Simulation summary

the gas-phase dissociative electron attachment e⁻ + TiCp(OMe)3 → Ti(OMe)3 + Cp⁻ was studied in B2GP-PLYP-D3(BJ)//ωB97X-D3(BJ) (remark: not checked against measurements), where its thermochemical threshold energy at 0 K equals 1.36 eV.

A free-standing 1.09 nm thick (110) film of Ir in Fm-3m (8 atomic layers, 300 K, current along [001]) was studied in PBEsol on rescaled r2SCAN geometries (remark: not checked against measurements; a lower magnetic state may have been missed; functionals differ widely on its moments), where its ballistic conductance per width (Fermi level shifted by -0.2 eV) equals 16.9 G₀/nm, its ballistic conductance per width (Fermi level shifted by -0.1 eV) equals 18.0 G₀/nm, its ballistic conductance per width (Fermi level shifted by +0.1 eV) equals 17.9 G₀/nm and its ballistic conductance per width (Fermi level shifted by +0.2 eV) equals 19.1 G₀/nm.

the transition state of the gas-phase ligand exchange Rh(CH2CHCH2)3 + AlH(CH3)2 → RhH(CH2CHCH2)2 + Al(CH2CHCH2)(CH3)2 (singlet path, step 2 of 2) was studied in ωB97X-D3(BJ), where its Rh-C distance (bond that the reaction breaks) equals 2.89 Å, its Rh-C Mayer bond order (bond that the reaction breaks) equals 0.12, its Al-H distance (bond that the reaction breaks) equals 1.96 Å, its Al-H Mayer bond order (bond that the reaction breaks) equals 0.20, its Rh-H distance (bond that the reaction forms) equals 1.58 Å and its Rh-H Mayer bond order (bond that the reaction forms) equals 0.64.

Within optB88-vdW on rev-vdW-DF2 geometries, an ordered monolayer of the carboxylic acid C7H6O2 (R-COOH → RCOO* + ½ H2, R = phenyl) on unmodified molybdenum (110) (areal density 3.58 nm⁻², 1-molecule supercell) (remark: this kind of calculation missed its lab check; such changes were mostly too negative; noisy by about 0.05 eV; a carboxylate has bent over, and binds through its carbon too) is found to have a change in work function on coating of -0.74 eV.

Within scalar-relativistic ωB97M-V, an isolated neutral H–Ti atom pair (most stable electronic state found, E = 0 for the dissociated atoms) (remark: not checked against measurements) is found to have an interaction energy (1.2 Å apart) of 0.540 eV, an interaction energy (1.3 Å apart) of -0.588 eV and an interaction energy (1.4 Å apart) of -1.330 eV.

Within r2SCAN on r2SCAN+rVV10 geometries, a t-ZrO2 (110) slab in vacuum (P42/nmc, 6 cation layers) (indexing cell 3.6 Å × 3.6 Å × 5.2 Å, O-to-NH substitution density of 1 per 26 Å² per side) (remark: not checked against measurements; it may have no barrier to the lower form; only metastable) is found to have a surface energy (mean of both faces, relative to the crystal and free NH3 and H2O at 0 K) of 2.48 J/m2, an energy relative to the bulk monoclinic (P21/c) phase and free NH3 and H2O at 0 K of 763.0 meV per cation and an energy change from the bare film (per O replaced by NH, taking up NH3 and giving off H2O, negative if favorable) of 1.005 eV.

The reaction [C4H11O2Si]* + Mo(CO)6 → [C4H11O2Si]Mo(CO)5* + CO at a full inhibitor layer of butyltrihydroxysilane (bound by Si(nBu)(OH)3 + H* → SiC4H11O2* + H2O; 2.8 per nm²) on amorphous SiO2 with 4.1 OH/nm² (supercell area 1.45 nm², p_gas = 10 Pa) was studied in transition-state theory on ωB97M-V//r2SCAN+rVV10 (remark: not checked against measurements; an unconfirmed saddle; one patch of a glass that a learned potential made; the slab has a lower form; with estimated vibrations), where its Arrhenius activation energy of the reaction from the adsorbed state (250 °C) equals 1.35 eV, its log10 of the rate constant of the reaction from the adsorbed state in s⁻¹ (250 °C) equals -0.7, its log10 of the reverse rate constant in s⁻¹ (250 °C) equals 7.1 and its log10 of the reaction probability per collision (250 °C) equals -11.2.

w-Al0.75Sc0.25N:(Zn,O) with Zn substituting 4.17% of cations and O substituting 4.17% of anions (zero stress, one Al34Sc12Zn2N46O2 special quasirandom structure (SQS)) was studied in r2SCAN (remark: the same calculation in r2SCAN+rVV10 missed its lab check), where its electromechanical coupling kt² equals 15.0 %.

Ge on N's site in wurtzite AlN in P63mc (net spin 2 μB at charge +3 and 3 μB at charge +2) was studied in r2SCAN (remark: one charge is never the lowest (negative U); a lower electronic state was found; such energies were too low in their lab check), where its vertical emission energy if radiative (electron capture at charge +3) equals 2.04 eV and its vertical photoionization energy (hole release from charge +3) equals 2.86 eV.

An O atom (bonded to 3 In; 3.44 Å from the defect) at interstitial H (charge -1; as a hydroxyl; nearest metals Ga at 2.5 Å, In at 2.6 Å, In at 2.8 Å, In at 2.8 Å and In at 3.1 Å) in InGaZnO4 in a low-density amorphous state at 5.24 g/cm³ was studied in HSE06 on r2SCAN geometries (remark: such values missed their lab check; a learned potential made the glass; metals trap two of the electrons, and in HSE06 such forms are almost never as stable as charge +1), where its quadrupole coupling C_Q of ¹⁷O equals 5.63 MHz.

Within PBE0-D3(BJ)//ωB97X-D3(BJ), the gas-phase dissociative ionization e⁻ + RuCpMe(CO)2 → RuCp(CO)2 + CH3⁺ + 2 e⁻ (remark: not checked against measurements) is found to have a thermochemical threshold energy at 0 K of 12.26 eV.

the fifth transition state in the aqueous cleavage of the Si-N bond of SiF3-NHSiH3 (a cluster model of silicon nitride) by F⁻ with NH4⁺ (3 further explicit waters, etchant at 1 mol/L, its parts already together, associative path; at this point: Si-N breaks) was studied in B3LYP-D4/C-PCM, where its Si-N distance (bond to the leaving group) equals 3.158 Å and its magnitude of the imaginary frequency equals 62 cm-1.